zinc-blende InP, vacancy–Si complex ($\mathrm{V_{In}}$–$\mathrm{Si_{In}}$), charge -1, spin 1/2, about C1 symmetry, nucleus: P with 3 In at 2.55 to 2.56 Å, with the most spin by DD-PBE0 on HSE06 geometries (remark: the isotropic part lacks core polarization) → A$_{iso}$(³¹P) 262 MHz, b(³¹P) (A∥ = a + 2b) 217 MHz
cubic GaP, Hg-for-Ga substitution ($\mathrm{Hg_{Ga}}$), charge 0, spin 1/2, about Cs symmetry, nucleus: P with 4 Ga at 2.36 Å, 7.84 Å from the atom with the most spin, mean of 2 alike by HSE06 hybrid DFT (remark: probably depends on the cell's size; sensitive to the k-mesh; the isotropic part lacks core polarization) → A$_{iso}$(³¹P) 7.84 MHz, b(³¹P) (A∥ = a + 2b) 9.53 MHz
hafnon (HfSiO$_{4}$), P–La complex ($\mathrm{P_{Si}}$–$\mathrm{La_{Hf}}$), charge -1, spin 1/2, about C1 symmetry, nucleus: P with 4 O at 1.58 to 1.68 Å, part of the defect and with the most spin by r2SCAN on HSE06 geometries (remark: this charge is never the stable one; the isotropic part lacks core polarization) → A$_{iso}$(³¹P) 2774 MHz, b(³¹P) (A∥ = a + 2b) 134 MHz